With r²SCAN, we obtain for Sc6CrRu5 in Cmmm a nearest neighbours (Sc–Ru) of 2.72 Å and a nearest neighbours (Sc–Cr) of 2.83 Å.

With r²SCAN, we obtain for K3Ca2NbO6 in C2/m a nearest neighbours (Nb–O) of 2.03 Å, a nearest neighbours (Ca–O) of 2.36 Å and a nearest neighbours (K–O) of 2.65 Å.

With r2SCAN+rVV10, we obtain for C15H13F2NO4 in P-1 a nearest neighbours (C–H) of 1.08 Å, a nearest neighbours (C–O) of 1.21 Å, a nearest neighbours (C–N) of 1.30 Å, a nearest neighbours (C–C) of 1.36 Å and a nearest neighbours (C–F) of 1.37 Å.

With r2SCAN+rVV10, we obtain for TlEu2S3 in P-3m1 a nearest neighbours (Eu–S) of 2.78 Å and a nearest neighbours (Tl–S) of 3.24 Å.

With r²SCAN, we obtain for Cu5Zn4In in P4/mmm a nearest neighbours (Cu–Zn) of 2.53 Å and a nearest neighbours (Cu–In) of 2.79 Å.

With r²SCAN, we obtain for Ti12Zn3Ga in P4/mmm a nearest neighbours (Ti–Ga) of 2.83 Å, a nearest neighbours (Ti–Ti) of 2.83 Å and a nearest neighbours (Ti–Zn) of 2.83 Å.

With r2SCAN+rVV10, we obtain for AgGaTe2 in P21/c a nearest neighbours (Ga–Te) of 2.63 Å and a nearest neighbours (Ag–Te) of 2.79 Å.

With r²SCAN, we obtain for Sc8CoGa2 in C2/m a nearest neighbours (Sc–Co) of 2.60 Å and a nearest neighbours (Sc–Ga) of 2.76 Å.

Calculations on MnGa2Cl8 in C2/m with r2SCAN+U+rVV10 yield a nearest neighbours (Ga–Cl) of 2.13 Å and a nearest neighbours (Mn–Cl) of 2.54 Å.

With r²SCAN, we obtain for YIrGa5 in P4/mmm a nearest neighbours (Ir–Ga) of 2.54 Å, a nearest neighbours (Ga–Ga) of 2.68 Å and a nearest neighbours (Y–Ga) of 2.99 Å.

Calculations on AgCuGeF6 in P-31c with r²SCAN yield a nearest neighbours (Ge–F) of 1.81 Å, a nearest neighbours (Cu–F) of 2.23 Å and a nearest neighbours (Ag–F) of 2.47 Å.

With r2SCAN+rVV10, we obtain for La9CSb5O4 in P4/n a nearest neighbours (La–O) of 2.31 Å, a nearest neighbours (La–C) of 2.36 Å and a nearest neighbours (La–Sb) of 3.30 Å.